Computed values

We ran optB88-vdW on Au2HgSnTe4 [I-42m] and found that its ΔE_f is 0.05 eV/atom.

When Ag2CuS4Sn [Fmm2, #42] is calculated with PET-OMat-S (machine-learned potential), the ΔE_f is -0.23 eV/atom.

When CuRh3Y2 [R-3m, #166] is calculated with DFT (LDA), the ΔE_f is -0.65 eV/atom.

We ran DFT-PBEsol on Tl4AgBr3I2 [C2/m] and found that its ΔE_f is -0.71 eV/atom.

We ran DFT-HSE06 on Al8Nb2Ni [P4/mmm, #123] and found that its ΔE_f is -0.38 eV/atom.

We ran DFT-HSE06 on C2InSc4Si [P-6m2, #187] and found that its ΔE_f is -0.68 eV/atom.

We ran DFT-HSE06 on CHf3Ta [Pm-3m, #221] and found that its ΔE_f is -0.23 eV/atom.

We ran RPA@PBEsol on VCo3 [Pm-3m] (remark: doubtful: it includes the strain energy of another functional's geometry) and found that its ΔE_f is -0.08 eV/atom.

When As2SSn2Te4 [P-3m1, #164] is calculated with DFT-HSE06 (remark: doubtful: it includes the strain energy of another functional's geometry), the ΔE_f is -0.10 eV/atom.

We ran r²SCAN+D3(BJ)-ATM on Ge2HfO7Sn [C2, #5] and found that its ΔE_f is -2.24 eV/atom.

When BaCo2Zr [P4/mmm, #123] is calculated with DFT-r2SCAN, the ΔE_f is 0.19 eV/atom.

We ran MS2 on BaInO8Rh3Sr [R3m, #160] (remark: doubtful: it includes the strain energy of another functional's geometry) and found that its ΔE_f is -1.52 eV/atom.

When CeCl2H [P6_3/mmc, #194] is calculated with rVV10, the ΔE_f is -1.89 eV/atom.

We ran WC on AgCd4LaMg [P4/mmm, #123] and found that its ΔE_f is -0.12 eV/atom.

When AuC4K3N4 [R3c, #161] is calculated with vdW-DF-cx, the ΔE_f is -0.24 eV/atom.

We ran DFT-PBEsol on BaH2Pt [R-3m, #166] (remark: doubtful: it relaxed to a cell whose proportions differ from the given one's by over 8%) and found that its ΔE_f is -0.57 eV/atom.

We ran MACE-MPA-0 (machine-learned potential) on LaPtSbO6 [P312] and found that its ΔE_f is -1.95 eV/atom.

We ran DFT-PBEsol on Bi2O6Se [Ccce, #68] and found that its ΔE_f is -1.08 eV/atom.

When C2HfTa [R3m, #160] is calculated with DFT-PBEsol, the ΔE_f is -0.60 eV/atom.

We ran PET-OMat-S (machine-learned potential) on Sn2Pb2SSe2Te [Pmm2] and found that its ΔE_f is -0.43 eV/atom.

We ran DFT (LDA) on B19 IrW (remark: doubtful: it includes the strain energy of another functional's geometry) and found that its ΔE_f is -0.31 eV/atom.

We ran DFT-HSE06 on stannite Cu2SiTe4Zn [I-42m, #121] and found that its ΔE_f is -0.31 eV/atom.

We ran r²SCAN+rVV10 on Cs2Pb2O3 [I213] and found that its ΔE_f is -1.44 eV/atom.

When PdS4Sn [C2/m, #12] is calculated with DFT (LDA), the ΔE_f is -0.46 eV/atom.